Calculated properties

formula & system & functional & remark & result \\
\hline
the asymmetric 52.2° grain boundary (5 -11 3)/(-5 -9 7) (Σ31) in bcc W & - & GGA-PBEsol & not checked against measurements & specific grain boundary energy 2.54 J m-2 \\
a-Si$_{3}$N$_{4}$ with an areal density of 4.3 per nm² for NH$_{2}$ and 4.3 per nm² for NH & MoCl5 adsorbed on a full inhibitor layer of 1,2-ethanedithiol (bound by ethanedithiol + NH2* → C2H5S2* + NH3; 3.4 per nm²), less one molecule per cell,, 1.16 nm² cell & transition-state theory on optB88-vdW//r2SCAN+rVV10 & not checked against measurements; one patch of a glass that a learned potential made; the reference layer relaxed to a lower form; the slab has a lower form; with estimated vibrations & Arrhenius activation energy for molecular desorption (400 °C) 1.37 eV; log10(k$_{des}$/s⁻¹) for molecular desorption at 250 °C 4.4; log10(k$_{des}$/s⁻¹) for molecular desorption at 400 °C 7.4; log10(k$_{des}$/s⁻¹) for molecular desorption at 550 °C 9.2 \\
gaseous PtI3 & name: platinum triiodide & PBE0-D3(BJ)//ωB97X-D3(BJ) & not checked against measurements & ionization energy without geometry relaxation 8.44 eV; adiabatic electron affinity 3.76 eV \\
α-cristobalite SiO2(101) with 4.9 single silanols per nm² & reaction O-Hf(NEtMe)3* + AcOH → O-Hf(NEtMe)2(OAc)* + HNEtMe (co-reactant's ligand exchange; following O-H* + Hf(NEtMe)4 → O-Hf(NEtMe)3* + HNEtMe; the grafted Hf is bonded to one O and one OH of the surface), 1.63 nm² cell & HSE06-D3(BJ)//r2SCAN+rVV10 & r2SCAN+rVV10 missed its lab check on barriers; a higher saddle may lie on the way; the saddle may be that of another motion & E$_{a}$ from the adsorbed state 0.73 eV; energy of the transition state above the separated reactants -0.14 eV \\